Simulation summary

Compound	System	Theory	r(H–C) for the bond made in the reaction [Å]	Mayer bond order of the new H–C bond made by the reaction
transition state of the gas-phase silylation Pt(MeCp)(CH3)3 + SiH2Cl2 → Pt(SiHCl2)(MeCp)(CH3)2 + CH4	reaction step 2 of 2 on the singlet potential energy surface	ωB97X-D3(BJ)	1.85	0.21